Computed values

Ca-Pd-Ag compound Ca<sub>2</sub>Pd<sub>3</sub>Ag [P6<sub>3</sub>/mmc, no. 194] by DFT-r2SCAN → formation energy from the elements -0.61 eV/atom
Ba3SbBO3 [P63/mmc] by r²SCAN+rVV10 → avg. Bader charge (Ba) 1.45 e, avg. Bader charge (Sb) -1.93 e, avg. Bader charge (B) 2.39 e, avg. Bader charge (O) -1.61 e